Calculated properties

Crystal & System & Theory & Remark & Result \\
\hline
Cl/Ge(111) at a coverage of one Cl on every top-layer Ge atom & etch step F(g) → F (on the site's own Ge), with none of the surface's bonds parted (the first reaction of F• near the Ge-Ge back bond of (*Ge)3GeCl), simulation cell of 1.25 nm² & rev-vdW-DF2//r²SCAN+rVV10 & r2SCAN+rVV10 missed its lab check on barriers; a barrierless path may exist; a state is metallic, and so sensitive to the k-mesh; another bond may react more easily; semilocal DFT tends to lower or remove radicals' barriers; the etchant has already bound at the start; the saddle may be that of another motion & activation energy barrier with the start of the path taken as zero 0.09 eV; ΔE‡ measured from the separated reactants -2.93 eV \\
amorphous SiO2 film surface carrying 4.1 fluorine atoms per nm² & etch step (*O)SiF3 + H(g) → *O• + SiHF3(g) (H• breaking the last Si-O back bond, from the Si side; once the site has reacted with 2 HF), four-coordinate silicon site, initial bond distances 1.56, 1.57 and 1.57 Å to fluorine and 1.60 Å to oxygen, 1.45 nm² cell & HSE06-D3(BJ)//r²SCAN+rVV10 & this method missed its lab check on barriers; one patch of a glass that a learned potential made; one site of one small amorphous model; other bonds change too; semilocal DFT tends to lower or remove radicals' barriers; the surface is metastable, as it has a lower form & ETS − E_intermediate 2.09 eV; energy of the TS referenced to the separated reactants 2.03 eV; barrier for the reverse step, starting from an intermediate 1.59 eV; max_(i<j) (Ej − Ei) along the reaction path, including desorption 2.31 eV \\
H/Si(110) at a coverage of one H on every top-layer Si atom & etch step (*Si)(*SiH)2Si• + BCl3(g) → (*Si)(*SiH)2SiCl + BCl2(g) (the dangling bond taking Cl from BCl3), simulation cell of 1.25 nm² & HSE06-D3(BJ)//r²SCAN+rVV10 with a ωB97M-V cluster correction & r2SCAN+rVV10 missed its lab check on barriers; semilocal DFT tends to lower or remove radicals' barriers & activation energy from the adsorbed state 1.17 eV; ΔE‡ measured from the separated reactants 0.83 eV; reverse barrier from the adsorbed products 0.22 eV; ΔE_overall (maximum of later-state minus earlier-state energy, incl. desorption) 1.23 eV \\
Cl-passivated Ge(001)-(2×1) & reaction PH3(g) + Cl* → PH2* + HCl(g) (exchange with a surface group; the two bonds swap partners) at a surface Sn atom next to Ge, A = 2.56 nm² per surface cell & ωB97M-V//r²SCAN+rVV10 & not checked against measurements & activation energy from the adsorbed state 0.83 eV; apparent barrier referenced to separated reactants 0.61 eV; reverse barrier from the adsorbed products 0.60 eV; ΔE‡_overall, largest rise from any state to a subsequent one, desorption step included 0.83 eV \\
β-Si3N4(0001) surface with 6.0 NH2 groups and 6.0 NH groups per nm² & etch step (*N)2(*NH)Sn(NH2) + HF(g) → (*N)2(*NH)SnF + NH3(g) (HF replacing NH2; Sn in place of the reacting Si atom), simulation cell of 1.50 nm² & HSE06-D3(BJ)//r²SCAN+rVV10 & r2SCAN+rVV10 missed its lab check on barriers & activation energy from the adsorbed state 0.35 eV; ΔE‡ measured from the separated reactants -0.49 eV; reverse barrier from the adsorbed products 0.29 eV \\
fluorinated α-Al2O3(0001) with 15.3 F/nm² & ligand transfer F* + In(CH3)3 → CH3* + InF(CH3)2, which hands CH3 to a top Al atom (originally bonded to 3 O and 3 F), surface area of 1.37 nm² per cell & RPBE//r²SCAN+rVV10 & r2SCAN+rVV10 missed its lab check on barriers & activation energy from the adsorbed state 1.78 eV; energy of the TS referenced to the separated reactants 2.04 eV; reverse barrier from the adsorbed products 1.08 eV; max_(i<j) (Ej − Ei) along the reaction path, including desorption 2.04 eV \\